Calculated properties

At the r2SCAN level, Bi3GaSb2O11 (Pc) shows a m_e* at 16° from a of 2.3 m_e, an electron effective mass m_e* along the b direction of 2.5 m_e and an effective mass of electrons at an angle of 16° to the normal of the ab plane of 4.7 m_e.
According to r2SCAN, the Ti-Pd-Zn compound Ti2Pd8Zn (C2/m) has an imaginary part of the dielectric constant due to interband transitions at 3 eV of 19 and an imaginary part of the dielectric constant due to interband transitions at 5 eV of 6.3.
According to r²SCAN+rVV10, the copper nickel manganese telluride CuNiMnTe3 (P2_1/m) has a minimum nickel–tellurium bond distance d_min of 2.51 angstrom, a smallest copper–copper separation d_min of 2.58 angstrom, a minimum copper–tellurium bond distance d_min of 2.59 angstrom and a minimum manganese–tellurium bond distance d_min of 2.68 angstrom.
At the r2SCAN level, Sr3CaMn2O5S2 (I-4m2) shows a bulk modulus divided by modulus of rigidity of 2.77, a longitudinal sound velocity v_L of 5.68 km/s, a speed of sound (transverse waves) of 2.80 km/s, a v_m of 3.15 km/s, a Debye temperature of 368 K and a minimal lattice thermal conductivity (k_min) of 0.97 W/(m·K).
According to r2SCAN, the Ba-Au-Zn-Ga compound BaAuZnGa2 (I-4m2) has a reflectivity at 450 nm of 48 %, a reflectivity at 550 nm of 63 %, a reflectivity at 633 nm of 57 % and a reflectivity at 650 nm of 56 %.
At the r2SCAN level, the zirconium nickel antimonide Zr3NiSb7 (Pnma) shows an intraband plasma frequency of 1.99 eV, a Fermi velocity v_F (rms) of 3.48 ×10⁵ m/s, an interconnect figure of merit ρλ of 47.9 ×10⁻¹⁶ Ω m², a min. plasma freq. of 0.79 eV, a largest intraband plasma frequency of 2.72 eV and a best-axis ρλ of 26.2 ×10⁻¹⁶ Ω m².
According to r2SCAN, the Ba-Au-In compound BaAu4In6 (P-6m2) (remark: metallic, and in good metals electrons carry most of the heat) has a bulk modulus divided by modulus of rigidity of 3.04, a longitudinal sound velocity v_L of 3.10 km/s, a speed of sound (transverse waves) of 1.48 km/s, a v_m of 1.67 km/s, a Debye temperature of 173 K and a minimal lattice thermal conductivity (k_min) of 0.41 W/(m·K).
According to r2SCAN, CrRhPt (C2/m) has a largest spin magnetic moment in an atom-centered sphere of 2.60 μB.
At the r2SCAN level, the Nb-Co-Ir-Zn compound NbCoIrZn (F-43m) shows an imaginary part of the dielectric constant due to interband transitions at 3 eV of 32 and an imaginary part of the dielectric constant due to interband transitions at 5 eV of 11.
At the r2SCAN level, the Ta-Ru-Al compound Ta2Ru3Al (P4/mmm) shows a saturation magnetisation μ_0M_s of 0.045 T and a Fermi-level spin polarization of 50 %.
According to r2SCAN, the strontium platinum silver germanide Sr2Pt4AgGe3 (P-4m2) has a number of 4p electrons per germanium atom in filled states of 3.0 and a germanium 4p band centre (filled states only, Fermi level at zero) of -3.73 eV.
At the r2SCAN level, GdRh2B2C (I4/mmm) shows an intraband plasma frequency of 4.58 eV, a Fermi velocity v_F (rms) of 5.32 ×10⁵ m/s, an interconnect figure of merit ρλ of 14.0 ×10⁻¹⁶ Ω m², a min. plasma freq. of 4.12 eV, a largest intraband plasma frequency of 4.79 eV and a best-axis ρλ of 13.0 ×10⁻¹⁶ Ω m².
At the r2SCAN level, the V-Sn compound V7Sn (I4/mmm) shows a formation enthalpy of -0.06 eV per atom.
At the r²SCAN+U level, CrIrSbO6 (P4_2nm) shows an E above hull of 35 meV atom⁻¹, a crystal density of 7.90 g/cm³ and a heat of formation with spin-orbit effects included of -1.652 eV per atom.
At the r2SCAN level, the hafnium titanium indium boride HfTi2InB (P4/mmm) shows a minimum titanium–boron bond distance d_min of 2.18 angstrom, a minimum hafnium–boron bond distance d_min of 2.27 angstrom and a minimum hafnium–indium bond distance d_min of 3.08 angstrom.
According to HSE06, LiCo(CO3)(PO4) (P2_1) has a calculated lowest direct bandgap of 2.68 eV.
According to r²SCAN+rVV10, C16H18BrNO4 (P2_1) has a number of 2p electrons per carbon atom in filled states of 2.8, a barycentre of the filled part of the C 2p band referenced to the valence band edge E_v of -4.50 eV, a number of 1s electrons per hydrogen atom in filled states of 0.7, a barycentre of the filled part of the H 1s band referenced to the valence band edge E_v of -4.95 eV, a number of 2p electrons per oxygen atom in filled states of 4.4 and a barycentre of the filled part of the O 2p band referenced to the valence band edge E_v of -3.55 eV.
At the r2SCAN level, the rubidium zinc rhodium fluoride RbZnRhF6 (Imma) shows an atomic volume of 15.4 Å³ per atom.
At the r2SCAN level, Pd3Pt3Zn (P63/m) shows a DOS at the Fermi level of 1.28 per eV per atom.
At the r2SCAN level, the Mg-In-Sn compound Mg3InSn (P2_1/m) shows a reflectivity at 450 nm of 84 %, a reflectivity at 550 nm of 83 %, a reflectivity at 633 nm of 83 % and a reflectivity at 650 nm of 83 %.
According to r²SCAN+rVV10, Ba4Se (Pm-3m) has a formation enthalpy of -0.84 eV per atom.
According to r²SCAN+rVV10, Nb3SCl7 (P3m1) has a minimum niobium–sulfur bond distance d_min of 2.39 angstrom and a minimum niobium–chlorine bond distance d_min of 2.41 angstrom.
According to r2SCAN, BaSr2MgSi2O8 (P-3m1) has a number of 5p electrons per barium atom in filled states of 5.9, a barycentre of the filled part of the Ba 5p band referenced to the valence band edge E_v of -10.24 eV, a number of 3p electrons per silicon atom in filled states of 0.9, a barycentre of the filled part of the Si 3p band referenced to the valence band edge E_v of -3.54 eV, a number of 2p electrons per oxygen atom in filled states of 5.3 and a barycentre of the filled part of the O 2p band referenced to the valence band edge E_v of -2.06 eV.
According to r2SCAN, the lanthanum gold aluminum silicide La2Au4AlSi3 (P-4m2) has an average QTAIM charge of La of 1.61 e, an average QTAIM charge of Au of -1.46 e, an average QTAIM charge of Al of 1.74 e and an average QTAIM charge of Si of 0.29 e.